Simulation summary

D03 Ta3W (space group Fm-3m) by revTPSS -> enthalpy of formation 0.0 eV per atom
Pt6GaGe (space group I-42m) by r2SCAN -> enthalpy of formation -0.4 eV per atom
BaCu (space group R-3m) by rev-vdW-DF2 -> enthalpy of formation -0.1 eV per atom
Sr16CrSi7O32 (space group P1) by r²SCAN0 -> enthalpy of formation -3.3 eV per atom
TiGe (space group Pnma) by PBEsol -> enthalpy of formation -0.7 eV per atom
TaCo2B2 (space group C2/m) by r2SCAN -> enthalpy of formation -0.4 eV per atom
CaInBr3 (space group Cmcm) by r2SCAN -> enthalpy of formation -1.7 eV per atom
Cu5S4 (space group P63/mmc) by r2SCAN -> enthalpy of formation -0.2 eV per atom
Ce4Pd3Bi8 (space group P-4m2) by r²SCAN+rVV10 -> enthalpy of formation -0.8 eV per atom
Sc4InTe6 (space group Cmcm) by r²SCAN+rVV10 -> enthalpy of formation -1.2 eV per atom
Y2Zr3Si4 (space group P21/c) by r2SCAN -> enthalpy of formation -0.9 eV per atom
Y4Ni3Bi8 (space group P-4m2) by r²SCAN+rVV10 -> enthalpy of formation -0.6 eV per atom
Co2ZnSi (space group P4/mmm) by r2SCAN -> enthalpy of formation -0.3 eV per atom
PrRhAl (space group Pnma) by r2SCAN -> enthalpy of formation -0.8 eV per atom
NaSr2Ta3O9 (space group P-3m1) by r²SCAN+rVV10 -> enthalpy of formation -3.1 eV per atom
Mg3TeO6 (space group R3) by r2SCAN -> enthalpy of formation -2.3 eV per atom
HfFeAl (space group Cmcm) by r2SCAN -> enthalpy of formation -0.4 eV per atom
Sc5Pd2Ga5 (space group Immm) by PBEsol -> enthalpy of formation -0.7 eV per atom
Mg3MoN4 (space group Pmn21) by r²SCAN+rVV10 -> enthalpy of formation -1.0 eV per atom
LaSc2O4 (space group Cmcm) by r2SCAN -> enthalpy of formation -3.6 eV per atom
Pd2AuGa (space group P4/mmm) by r²SCAN+rVV10 -> enthalpy of formation -0.5 eV per atom
Y8RuSi7O28 (space group Cm) by r²SCAN0 -> enthalpy of formation -3.4 eV per atom
Sc3BC3 (space group C2/m) by r2SCAN -> enthalpy of formation -0.7 eV per atom
KCuO (space group I4/mmm) by r²SCAN+U -> enthalpy of formation -1.2 eV per atom